We ran HSE12 on MnHfSb2 in P-3m1 and found that its theoretical band gap is 0.00 eV.
We ran PET-MAD-S 1.6 (machine-learned potential) on ScAu8Ag2 in C2/m (remark: without LO-TO splitting) and found that its highest optical phonon frequency at Γ is 210 1/cm.
When NiTi in P4/nmm, no. 129 is calculated with r2SCAN, the N(E) within ~0.4 eV of EF is 1.123 states/eV per atom.
We ran TM on a Nb substitutional on Mo in MoW2Se2Te4 in P-6m2, no. 187 (1 in 4) (remark: doubtful: it includes the strain energy of another functional's geometry) and found that its energy of substitution is -0.92 eV.
When chalcopyrite MgGeAs2 is calculated with EV93, the theoretical max. energy gap near EF is 1.200 eV and the theoretical HOMO-LUMO energy gap ΔEHL is 1.200 eV.
When a neutral Se interstitial in Pt2Se3 in C2/m, no. 12 (30-atom cell) is calculated with rev-vdW-DF2, the N(E) within ~0.4 eV of EF is 0.309 states/eV per atom.
We ran HSE06 on In2AuPd in Fm-3m, no. 225 and found that its N(E) within ~0.2 eV of EF is 0.199 states/eV per atom and its average Fermi velocity is 14.38 10⁵ m/s.
We ran r²SCAN+D3(BJ) on VZnO3 in Pnma, no. 62 and found that its cell volume per atom is 9.5 Å3/atom.
When KClF6 in R-3, no. 148 is calculated with PET-MAD-S 1.6+D3(BJ) (machine-learned potential) (remark: without LO-TO splitting), the highest optical phonon frequency at Γ is 570 1/cm.
We ran r2SCAN on a Pd substitutional on Au (13-fold site) in Au4Ni3 in I4/mmm, no. 139 (1 in 20) and found that its energy of substitution is -0.28 eV.
We ran PBEsol on LiNaTeF6 in P312, no. 149 and found that its direction-averaged hole mass mh (harmonic mean) is 1.985 m_0 and its frequency of the highest optical mode at Γ in the computed cell is 496.5 1/cm.
We ran r2SCAN on a neutral As-on-Al antisite in GaAl2BAs4 in Pmm2 (64-atom cell, from the pure elements) and found that its E_form is 2.91 eV.
We ran LDA on the (001) facet of NbGe in P2_13, no. 198 (10.2 Å film) (remark: doubtful: it includes the strain energy of another functional's geometry) and found that its surface energy γ is 1.97 J m⁻².
We ran PBEsol on Ba substituting for Sr in SrPdAgSi2 in I-4m2 (1 in 5) and found that its N(E) within ~0.4 eV of EF is 0.446 states/eV per atom.
When the (001) facet of Ni4SrP2 in P4_2/mnm, no. 136 (8.7 Å film) is calculated with PET-OMat-S (machine-learned potential), the surface energy γ is 1.29 J m⁻².
We ran PBEsol on Zr4GeC2S in P-6m2, no. 187 and found that its bulk modulus K is 166 GPa.